{"formula": "TaNb₃C₂", "sg": "Pmn2₁, #31", "case": "Nb_Ta× center, 24-atom cell", "xc": "GGA-PBEsol", "N(E) within ~0.4 eV of EF [states/eV per atom]": 0.436}
{"formula": "PdAuIn₂", "sg": "P4/mmm, #123", "xc": "GGA-PBEsol", "lowest zone-center optical phonon frequency (negative if imaginary) [1/cm]": 58.85}
{"formula": "Ca₂Cu₃O₅", "sg": "Cmmm, #65", "xc": "SevenNet-l3i5 (machine-learned potential)", "atomic volume [Å^3/atom]": 12.1}
{"formula": "ZrTi6N7", "sg": "R-3m", "case": "F substituting for N (site 1 of 4), 4.76% F", "xc": "GGA-PBEsol", "lattice constant a [Å]": 3.012, "unit-cell parameter c [Å]": 52.06, "avg. dopant–NN distance (6 neighbors) [Å]": 2.350, "relative change in mean atomic volume [%]": 0.845}
{"formula": "MgZrIrCo", "sg": "F4̄3m, #216", "case": "Pt_Co center, 1 in 8", "xc": "HSE06 hybrid DFT", "remark": "doubtful", "net spin magnetization integrated over the cell [μ_B]": 1.748}
{"formula": "Mg4SbAsN", "sg": "Cmcm", "xc": "vdW-DF3-opt2", "N(E) within ~0.4 eV of EF [states/eV per atom]": 0.432}
{"formula": "Cu3Au-type VIr₃", "case": "Fe_V center, 1 in 8", "xc": "r2SCAN meta-GGA", "N(E) within ~0.4 eV of EF [states/eV per atom]": 0.581, "spin polarisation in the vicinity of the Fermi level [%]": 6.22, "net spin magnetization integrated over the cell [μ_B]": 4.478, "max. atomic spin moment ms [μ_B]": 3.429}
{"formula": "GeSiN₂O (010)", "sg": "Cc, #9", "case": "8.5 Å film", "xc": "MS1", "remark": "doubtful: it includes the strain energy of another functional's geometry", "γ_surf [J/m^2]": 1.92}
{"formula": "D03 Mg3Y", "sg": "Fm-3m", "case": "neutral Y vacancy, 32-atom cell", "xc": "mBEEF", "N(E) within ~0.4 eV of EF [states/eV per atom]": 0.448}
{"formula": "Mg2Zn6S7Se", "sg": "Cm", "case": "neutral S vacancy (site 4 of 7), 32-atom cell, from the pure elements", "xc": "HSE06 hybrid DFT", "remark": "doubtful: it includes the strain energy of another functional's geometry", "energy of formation [eV]": 4.05}
{"formula": "Hf₃Cu₂Al₇", "sg": "C2/m, #12", "case": "Ag_Cu center, 1 in 6", "xc": "GGA-PBEsol", "substitution energy E_sub [eV]": 0.58}
{"formula": "Pt₂GeBi", "sg": "Pbcm, #57", "xc": "GGA-PBEsol", "N(E) within ~0.4 eV of EF [states/eV per atom]": 0.453}